DFT results

Ca2 Ge1 Rh1 Sn1(010) surface in C2/m, t_film = 6.6 Å; HSEsol; theoretical bandgap energy 0.00 eV
Ag1 Cu2(0001) surface in P3_112, t_film = 13.0 Å; DFT (r2SCAN); surface energy γ 1.18 J/m²
TaSnS4 in C2/m, sheet, 2 layers; DFT (LDA); density of states within about 0.2 eV of the Fermi energy 0.415 states/eV per atom
O5 Sr2 Zn3, (010)-oriented film, slab thickness of about 8 Å, indexed in the ordered cell, Zn atoms nearest the surface replaced with Hg; vdW-DF-cx; valence band maximum below the vacuum level 4.18 eV
Mg4 S5 Te3 Zn4 in P3m1, substitutional phosphorus on the sulfur site (P_S) (site 3 of 5), substitution level 1/15; r2SCAN+D4; substitutional energy 2.20 eV
Al5 Mo1 Ru6 in Immm; DFT-PBEsol; Debye temperature ΘD from the average sound velocity 513.8 K
Sr2As in I4/mmm, P substituting for As, 1 in 10; hybrid DFT (HSE06); theoretical E_gap (HOMO-LUMO) 0.134 eV
Ba1 Co1 La2 in R3m; hybrid DFT (HSE06) (remark: doubtful: it includes the strain energy of another functional's geometry); formation enthalpy 0.13 eV atom⁻¹
Ag9 In2 Zn1 in P4/mmm, neutral antisite indium on the silver sublattice (In_Ag) (site 3 of 4), 24-atom supercell, referenced to the pure elements; DFT (r2SCAN) (remark: doubtful); formation energy E_f 0.28 eV
FeIr4Al3 in P4/mmm; rVV10; density of states within about 0.4 eV of the Fermi energy 0.654 states/eV per atom; spin polarisation of the electronic states near the Fermi level -62.66 %; highest spin magnetic moment among all atomic sites 3.100 μB
Co5 Mo2 Rh1 in Amm2; DFT-PBEsol; total magnetic moment per atom 0.20 μB per atom
Cd4 Mg1 S3 Se2(11-20) surface in R3m, t_film = 8.3 Å; hybrid DFT (HSE06); valence band maximum below the vacuum level 6.47 eV
Zr3AlC2 MAX phase, substitutional titanium on the zirconium site (Ti_Zr) (3-fold site), substitution level 1/24; DFT-PBEsol; density of states within about 0.4 eV of the Fermi energy 0.310 states/eV per atom
Cu1 In4 Pt2 in R-3m; hybrid DFT (HSE06); density of states within about 0.2 eV of the Fermi energy 0.377 states/eV per atom
YVO4 in I41/amd, As substituting for O, 1 in 24; DFT-PBEsol; substitutional energy 7.26 eV
Sb1 Sc5 Se5(100) surface in C2/m, t_film = 11.5 Å; r2SCAN+SOC (remark: doubtful: it includes the strain energy of another functional's geometry); surface energy γ 1.31 J/m²
Ge3 Sn2 in I4_1; LAK; density of states within about 0.4 eV of the Fermi energy 0.029 states/eV per atom
B2 Ba2 Ca1 Se6 in C2/m; DFT (r2SCAN); reciprocal of the direction-averaged inverse hole effective mass 0.595 m₀
Ti3Ta in Imm2, (100) surface, 5.6 Å film; DFT (r2SCAN); theoretical bandgap energy 0.00 eV; vs experimental value: bulk Ti3Ta (phase not stated): band gap = 0 eV (a metal, no gap)
Ca4 Fe1 O5(110) surface in I4/m, t_film = 10.4 Å; PBEsol+U; highest spin magnetic moment among all atomic sites 3.708 μB
Ru3 Ta5 in P4/mmm; DFT-PBEsol; density of states within about 0.4 eV of the Fermi energy 0.979 states/eV per atom
ZrNbSb in Pnma, (100) surface, 7.3 Å film; HSEsol; density of states within about 0.2 eV of the Fermi energy 0.552 states/eV per atom
beta-tellurium trioxide, substitutional chromium on the tellurium site (Cr_Te), substitution level 1/8; DFT (r2SCAN); length of lattice vector a 4.907 Å; c-axis length 13.00 Å; mean dopant–neighbour distance over the 6 closest atoms 1.836 Å; change in average atomic volume -1.660 %
Al4 As1 P3(11-20) surface in P3m1, t_film = 7.8 Å; MS-PBEl; E_vac − E_CBM 3.73 eV
Co2 Cu1 Sc4(0001) surface in R-3m, t_film = 14.1 Å; MACE-MPA-0 (machine-learned potential); surface energy γ 1.10 J/m²
Co1 Mn1 Ni6 in C2/m, neutral cobalt vacancy (V_Co), 32-atom supercell, referenced to the pure elements; hybrid DFT (HSE06) (remark: doubtful: it includes the strain energy of another functional's geometry); formation energy E_f 1.57 eV
Sn2Se3 (tin sesquiselenide) in Pnma; DFT (r2SCAN); length of lattice vector a 9.564 Å; unit-cell parameter b 3.943 Å; c-axis length 14.95 Å; ρ 5.589 g cm⁻³; average nearest-neighbor distance ⟨dNN⟩ 2.705 Å; minimum interatomic distance 2.663 Å
Ni4Cu3Al in I4/mmm, (100) surface, 5.4 Å film; hybrid DFT (HSE06) (remark: doubtful: it includes the strain energy of another functional's geometry); surface energy γ 1.91 J/m²
Ga5 In3 S4 Se4 in Pm; HSE06+D3(BJ); electron effective mass m* 0.21 m₀
ZrS (zirconium monosulfide) in P4/nmm, substitutional lead on the zirconium site (Pb_Zr), substitution level 1/16; DFT (r2SCAN); density of states within about 0.4 eV of the Fermi energy 0.537 states/eV per atom
TaW3S4Se4 in Cm, Sb substituting for Se (site 1 of 4), 25% Sb; OFR2; density of states within about 0.4 eV of the Fermi energy 0.248 states/eV per atom
Co4 Fe1 Ni1 Ru4 in P4/m; BLYP; density of states within about 0.4 eV of the Fermi energy 1.355 states/eV per atom; spin polarisation of the electronic states near the Fermi level -13.24 %; highest spin magnetic moment among all atomic sites 2.635 μB